First-principles data

| crystal | case | theory | Ru-L bond length in the reactant (L = leaving ligand, bound through N) [Å] | Ru-L bond length in the reactant (L = leaving ligand, bound through O) [Å] | total Wiberg-Mayer bond order to the dissociating ligand | net Bader charge on the leaving group in the reactant [e] | electronic dissociation energy with fragments kept at their geometries in the reactant [kJ mol⁻¹] |
|---|---|---|---|---|---|---|---|
| the gas-phase reaction Ru(acnac)3 → Ru(acnac)2 + acnac | acnac: 4-methylamino-3-penten-2-onato | PBE0-D3(BJ) | 2.080 | 2.011 | 0.88 | -0.54 | 504 |